compound  space group  theory  result
NiCa3Cl8  R-3m  r²SCAN+U+rVV10  hole mass (in the ab plane) 4.2 m_e; hole mass (along c) 1.8 m_e
Tl3FrCl4  Cmmm  r²SCAN+rVV10  hole mass (along a) 1.2 m_e; hole mass (along c) 1.2 m_e; hole mass (along b) 1.8 m_e